- Fe2NiIr [Pmmm, orthorhombic]: r²SCAN number of electrons in occupied 3d states per Fe atom 6.5, barycentre of the filled part of the Fe 3d band referenced to the Fermi energy -3.67 eV, number of electrons in occupied 3d states per Ni atom 8.8, barycentre of the filled part of the Ni 3d band referenced to the Fermi energy -2.54 eV, number of electrons in occupied 5d states per Ir atom 8.1, barycentre of the filled part of the Ir 5d band referenced to the Fermi energy -3.50 eV
- Rb2AgTaSe4 [Fddd, orthorhombic]: r2SCAN+rVV10 number of electrons in occupied 4p states per Rb atom 6.0, band center ε_4p − E_VBM of occupied Rb states -10.59 eV, number of electrons in occupied 4d states per Ag atom 9.8, band center ε_4d − E_VBM of occupied Ag states -3.59 eV, number of electrons in occupied 5d states per Ta atom 3.8, number of electrons in occupied 4p states per Se atom 4.7
- Cu2AuPSe4 [I-42m, tetragonal]: r²SCAN number of electrons in occupied 3d states per Cu atom 9.8, band center ε_3d − E_VBM of occupied Cu states -2.29 eV, number of electrons in occupied 5d states per Au atom 9.7, band center ε_5d − E_VBM of occupied Au states -3.73 eV, number of electrons in occupied 3p states per P atom 3.0, number of electrons in occupied 4p states per Se atom 4.6
- Cs2CrCl5 [P4/mmm]: r2SCAN+U+rVV10 number of electrons in occupied 5p states per Cs atom 6.0, band center ε_5p − E_VBM of occupied Cs states -5.95 eV, number of electrons in occupied 3d states per Cr atom 4.4, band center ε_3d − E_VBM of occupied Cr states -2.05 eV, number of electrons in occupied 3p states per Cl atom 5.6, band center ε_3p − E_VBM of occupied Cl states -1.40 eV
- Pd2AuSn4 [C2/m, monoclinic]: r²SCAN number of electrons in occupied 4d states per Pd atom 9.3, barycentre of the filled part of the Pd 4d band referenced to the Fermi energy -3.54 eV, number of electrons in occupied 5d states per Au atom 9.6, barycentre of the filled part of the Au 5d band referenced to the Fermi energy -5.32 eV, number of electrons in occupied 5s states per Sn atom 1.6, barycentre of the filled part of the Sn 5s band referenced to the Fermi energy -7.22 eV
- Ti4Ta2Ga3C3 [C2/c, monoclinic]: r²SCAN number of electrons in occupied 4p states per Ga atom 2.3, barycentre of the filled part of the Ga 4p band referenced to the Fermi energy -2.82 eV, number of electrons in occupied 2p states per C atom 3.3, barycentre of the filled part of the C 2p band referenced to the Fermi energy -4.10 eV
- La2Ir3CuAs4 [P-4m2, tetragonal]: r²SCAN number of electrons in occupied 3d states per Cu atom 9.7, barycentre of the filled part of the Cu 3d band referenced to the Fermi energy -3.24 eV, number of electrons in occupied 4s states per As atom 1.5, barycentre of the filled part of the As 4s band referenced to the Fermi energy -12.01 eV, number of electrons in occupied 4p states per As atom 3.5, barycentre of the filled part of the As 4p band referenced to the Fermi energy -4.46 eV
- Fr2U3S6 [C2/m, monoclinic]: r2SCAN+rVV10 number of electrons in occupied 6d states per U atom 2.1, number of electrons in occupied 5f states per U atom 3.0, barycentre of the filled part of the U 5f band referenced to the Fermi energy -0.85 eV, number of electrons in occupied 3p states per S atom 4.6, barycentre of the filled part of the S 3p band referenced to the Fermi energy -3.68 eV
- Ga2Al2Sn [P4/mbm, tetragonal]: r²SCAN number of electrons in occupied 4s states per Ga atom 1.2, barycentre of the filled part of the Ga 4s band referenced to the Fermi energy -5.91 eV, number of electrons in occupied 4p states per Ga atom 2.1, barycentre of the filled part of the Ga 4p band referenced to the Fermi energy -4.10 eV, number of electrons in occupied 3p states per Al atom 1.8, barycentre of the filled part of the Al 3p band referenced to the Fermi energy -4.80 eV
- TlVPS5 [C2/m]: r²SCAN number of electrons in occupied 6s states per Tl atom 1.9, band center ε_6s − E_VBM of occupied Tl states -4.44 eV, number of electrons in occupied 6p states per Tl atom 0.8, number of electrons in occupied 3d states per V atom 3.7, band center ε_3d − E_VBM of occupied V states -2.65 eV, number of electrons in occupied 3p states per P atom 2.8
- LiPd4HgP [P4/mmm, tetragonal]: r²SCAN number of electrons in occupied 4d states per Pd atom 9.3, barycentre of the filled part of the Pd 4d band referenced to the Fermi energy -3.14 eV, number of electrons in occupied 5d states per Hg atom 9.9, barycentre of the filled part of the Hg 5d band referenced to the Fermi energy -7.60 eV, number of electrons in occupied 3p states per P atom 3.5, barycentre of the filled part of the P 3p band referenced to the Fermi energy -5.43 eV
- Mg2CoNiGe2 [Ibam]: r²SCAN number of electrons in occupied 3d states per Co atom 8.0, barycentre of the filled part of the Co 3d band referenced to the Fermi energy -2.23 eV, number of electrons in occupied 3d states per Ni atom 8.9, barycentre of the filled part of the Ni 3d band referenced to the Fermi energy -2.22 eV, number of electrons in occupied 4s states per Ge atom 1.6, barycentre of the filled part of the Ge 4s band referenced to the Fermi energy -9.23 eV
- As2Se3 [P2_1/m, monoclinic]: r2SCAN+rVV10 number of electrons in occupied 4s states per As atom 1.9, band center ε_4s − E_VBM of occupied As states -10.44 eV, number of electrons in occupied 4p states per As atom 2.8, number of electrons in occupied 4p states per Se atom 4.3, band center ε_4p − E_VBM of occupied Se states -2.97 eV
- Ca3Zn4Sn4 [Immm, orthorhombic]: r²SCAN number of electrons in occupied 3d states per Zn atom 10, barycentre of the filled part of the Zn 3d band referenced to the Fermi energy -7.98 eV, number of electrons in occupied 5s states per Sn atom 1.7, barycentre of the filled part of the Sn 5s band referenced to the Fermi energy -7.83 eV, number of electrons in occupied 5p states per Sn atom 4.0, barycentre of the filled part of the Sn 5p band referenced to the Fermi energy -2.71 eV
- Sc6Rh5Sn [Immm, orthorhombic]: r²SCAN number of electrons in occupied 5p states per Sn atom 3.2, barycentre of the filled part of the Sn 5p band referenced to the Fermi energy -3.22 eV
- Sc4NiPd3 [P4/mmm, tetragonal]: r²SCAN number of electrons in occupied 3d states per Sc atom 1.8, barycentre of the filled part of the Sc 3d band referenced to the Fermi energy -2.38 eV, number of electrons in occupied 3d states per Ni atom 8.9, barycentre of the filled part of the Ni 3d band referenced to the Fermi energy -2.08 eV, number of electrons in occupied 4d states per Pd atom 9.3, barycentre of the filled part of the Pd 4d band referenced to the Fermi energy -3.72 eV